Task: estimate the r²SCAN+rVV10 result for SmScS3 in Cmcm (remark: 4f moments left out).
Answer: magnetic moment per atom 0.00 μB per atom

Task: estimate the r²SCAN+U result for YFeInO₄ in Cm.
Answer: magnetic moment per atom 0.00 μB per atom

Q: What does r²SCAN+U+rVV10 give for Cu₂CoSbO₅ in Cmmm?
A: The magnetic moment per atom is 0.00 μB per atom.

Q: What does DFT (r2SCAN) give for Cu₃NbO₄ in C2/c?
A: The magnetic moment per atom is 0.00 μB per atom.

Q: What does DFT (r2SCAN) give for LiScP in P6̄2m?
A: The magnetic moment per atom is 0.27 μB per atom.

Q: What does DFT (r2SCAN) give for YMo₂N₅ in P1̄?
A: The magnetic moment per atom is 0.00 μB per atom.

Q: What does r²SCAN+rVV10 give for ZnSn2As2 in I41/amd?
A: The magnetic moment per atom is 0.00 μB per atom.

Q: What does DFT (r2SCAN) give for Ho₂Fe₂Si₂C in C2/m (remark: 4f moments left out)?
A: The magnetic moment per atom is 0.00 μB per atom.

Q: What does r²SCAN+rVV10 give for CoGaSb₂ in Pm?
A: The magnetic moment per atom is 0.11 μB per atom.

Q: What does DFT (r2SCAN) give for Au3GaO4 in P-1?
A: The magnetic moment per atom is 0.00 μB per atom.

Task: estimate the hybrid DFT (HSE06) result for t-ZrO₂.
Answer: magnetic moment per atom 0.00 μB per atom

Q: What does DFT (r2SCAN) give for TbInSiO5 in Pbca (remark: 4f moments left out)?
A: The magnetic moment per atom is 0.00 μB per atom.

Task: estimate the DFT (r2SCAN) result for ScCo₄Be₈ in I4/mmm.
Answer: magnetic moment per atom 0.00 μB per atom

Q: What does DFT (r2SCAN) give for PaFe₂ in P6₃/mmc?
A: The magnetic moment per atom is 1.19 μB per atom.

Q: What does hybrid DFT (HSE06) give for KNiO₂ in P4₁2₁2?
A: The magnetic moment per atom is 0.00 μB per atom.

Q: What does DFT (r2SCAN) give for Zr₃O₂ in Ama2?
A: The magnetic moment per atom is 0.00 μB per atom.

Q: What does DFT (r2SCAN) give for YAg₂ScO₄ in Pnnm?
A: The magnetic moment per atom is 0.00 μB per atom.

Q: What does hybrid DFT (HSE06) give for LaCu₇O₁₂ in Im3̄?
A: The magnetic moment per atom is 0.00 μB per atom.

Task: estimate the DFT (r2SCAN) result for KSbO₃ in R3̄.
Answer: magnetic moment per atom 0.00 μB per atom

Q: What does DFT (r2SCAN) give for Cu5InO4 in P21/c?
A: The magnetic moment per atom is 0.00 μB per atom.

Task: estimate the DFT (r2SCAN) result for Fe₂RhGe in F4̄3m.
Answer: magnetic moment per atom 1.36 μB per atom

Q: What does r²SCAN+rVV10 give for CoGaSn₂Sb₃ in R3̄m (remark: the magnetic order is undecided)?
A: The magnetic moment per atom is 0.03 μB per atom.

Task: estimate the DFT (r2SCAN) result for VRhGe in Pnma.
Answer: magnetic moment per atom 0.00 μB per atom

Task: estimate the DFT (r2SCAN) result for Tc2FeAl in P4/mmm.
Answer: magnetic moment per atom 0.00 μB per atom

Task: estimate the DFT (r2SCAN) result for InZr₂SiN₅ in Pbcn.
Answer: magnetic moment per atom 0.00 μB per atom

Q: What does DFT (r2SCAN) give for HfTa₂Sn₃ in C2/m?
A: The magnetic moment per atom is 0.00 μB per atom.

Q: What does DFT (r2SCAN) give for TiVBe₄ in F4̄3m?
A: The magnetic moment per atom is 0.46 μB per atom.

Q: What does DFT (r2SCAN) give for ScCoRhSn in F4̄3m?
A: The magnetic moment per atom is 0.00 μB per atom.

Q: What does r²SCAN+rVV10 give for Nb₂SeS₂ in C2/c?
A: The magnetic moment per atom is 0.00 μB per atom.

Q: What does DFT (r2SCAN) give for MgBeO₂ in I4̄2d?
A: The magnetic moment per atom is 0.00 μB per atom.

Q: What does DFT (r2SCAN) give for Gd₂Ge₂O₇ in P1 (remark: the magnetic order is undecided)?
A: The magnetic moment per atom is 0.00 μB per atom.

Task: estimate the r²SCAN+rVV10 result for ordered Ba₀.₂Ca₀.₈Te in R3̄m.
Answer: magnetic moment per atom 0.00 μB per atom